{"formula": "Cd3Pb3S2Se4", "sg": "P3m1", "xc": "HSE06", "formation energy per atom [eV atom⁻¹]": -0.55}